Calculated properties

Compound & Case & Theory & Remark & Result \\
\hline
amorphous In-Ga-Zn-O (In:Ga:Zn = 1:1:4) & Zn atom (bonded to 4 O; 2.00 Å from the defect) at an O vacancy (charge +2; the missing O was bonded to 1 In and 3 Zn; nearest metals Zn at 1.8 Å, Zn at 2.0 Å, Zn at 2.2 Å, In at 2.4 Å and Ga at 3.5 Å) & HSE06 on r²SCAN geometries & such values missed their lab check; a learned potential made the glass & ⁶⁷Zn quadrupole coupling constant (C_Q) -27.4 MHz \\
amorphous In-Ga-Zn-O (In:Ga:Zn = 2:1:1) & O atom (bonded to 2 Ga and 1 Zn; to 2 Ga and 2 Zn without the defect; 2.37 Å from the defect) at an O vacancy holding one H (charge +1; as H on metal; the missing O was bonded to 1 In, 2 Ga and 1 Zn; nearest metals Ga at 1.8 Å, Zn at 1.8 Å, In at 2.2 Å, Ga at 2.9 Å and In at 3.7 Å) & LAK on r²SCAN geometries & such values missed their lab check; a learned potential made the glass & ¹⁷O NMR quadrupolar coupling parameter C_Q 4.77 MHz \\
bare NiSi(010), in the setting Pnma, whose b is the shortest axis & F atom (bonded to Si of the surface; one of 2 alike) of reacted SF4 (split into F2S (on Ni) and 2 × F (on Si)), coverage 0.89 per nm² & PBEsol ΔSCF on r²SCAN+rVV10 geometries & not checked against measurements; the thin slab distorts; the surface is metastable, as it has a lower form; other products may be lower & ΔEB(F 1s) + Φ(adsorbate-free surface), relative to the average over 4 F bonded to S in gaseous SF4 -4.14 eV \\
amorphous InZnO_x (In/Zn = 1/2) & Zn atom (with a share of the trapped electrons; neighbours O at 1.94, 1.97 and 2.12 Å; nearest metal In at 2.64 Å; 4.17 Å from the defect) at interstitial H (charge -1; as a hydroxyl; nearest metals Zn at 2.2 Å, Zn at 2.4 Å, Zn at 2.5 Å, In at 2.7 Å and In at 2.7 Å) & r2SCAN meta-GGA & a learned potential made the glass; metals trap two of the electrons, and in HSE06 such forms are almost never as stable as charge +1; includes a lasting rearrangement of the glass & Δns in the atomic sphere relative to the same atom without the defect 0.06 \\